r2SCAN molecular dynamics predicts that one impact of a neutral 25 eV He atom on initially bare Si(100), with buckled dimers (p(2×2)), after adding 13.5 F per nm² (incident along the normal, on a line that passes 0.72 Å from F 1.0 Å above the top and 1.81 Å from Si 0.2 Å below the top, slab at 0 K, depths below the host's highest atom, negative above it) (remark: one trajectory, not a mean) has a projectile depth after 0.4 fs of -3.70 Å, a projectile depth after 2.2 fs of -3.05 Å, a projectile depth after 4.1 fs of -2.40 Å, a projectile depth after 6 fs of -1.79 Å, a projectile depth after 8.6 fs of -1.19 Å and a projectile depth after 10.8 fs of -0.81 Å.

r2SCAN molecular dynamics predicts that one impact of a neutral 25 eV Ar atom on chlorinated m-HfO2(-111) with 2.3 terminal Cl and 6.9 bridging Cl per nm² (incident along the normal, aimed at a point 0.1 Å from the middle of the widest gap between the top atoms, on a line that passes 0.14 Å from O 0.6 Å below the top and 1.89 Å from Hf 0.1 Å below the top, slab at 0 K, depths below the host's highest atom, negative above it) (remark: one trajectory, not a mean) has a projectile depth after 39.9 fs of -0.95 Å, a projectile depth after 41.8 fs of -0.83 Å, a projectile depth after 86.1 fs of -0.45 Å, a projectile depth after 158.7 fs of -2.22 Å, a projectile depth after 221.7 fs of -4.17 Å and a projectile depth after 263.7 fs of -5.54 Å.

r2SCAN molecular dynamics predicts that one impact of a neutral 15 eV Ar atom on amorphous SiO2 covered with Si-CH3 at 4.1 per 100 Å² (incident along the normal, aimed at a point 0.1 Å from the middle of the widest gap between the top atoms, on a line that passes 1.83 Å from O 1.7 Å below the top and 1.53 Å from O 2.5 Å below the top, slab at 0 K, depths below the host's highest atom, negative above it) (remark: one trajectory, not a mean; a learned potential made the glass) has a projectile depth after 1.3 fs of -1.81 Å, a projectile depth after 8.8 fs of -1.18 Å, a projectile depth after 16.3 fs of -0.54 Å, a projectile depth after 23.8 fs of 0.08 Å, a projectile depth after 32.8 fs of 0.79 Å and a projectile depth after 41.8 fs of 1.42 Å.